Computed values

nearest-neighbor C_S–C_S pair on opposite sides of a free-standing 2H-WS2 monolayer by r2SCAN+rVV10 (remark: not checked against measurements) -> binding energy (positive if they attract) (between neutral defects) 0.51 eV